DFT results

With r2SCAN, we obtain for the (010) face of CuCa2F8 (No. 12) (terminated by 2 F, with Ca2CuF4 beneath, from the bulk band edges) a CBM depth below vacuum of 8.58 eV.